{"formula": "Rh(111) (clean surface)", "case": "surface Rh atom (bonded to 9 Rh, and to O of the adsorbate; 0.1 Å above the adsorbate-free surface's top heavy atom) beside intact adsorbed AlMe2(OiPr), 1.01 nm⁻² coverage", "xc": "r2SCAN on r2SCAN+rVV10 geometries", "remark": "partly dissociated, with a bond stretched by over 18%; at best metastable, as a reacted form is lower", "ground-state Bader charge of Rh [e]": 0.11, "final-state Bader charge of Rh, including the core-hole charge [e]": -0.01}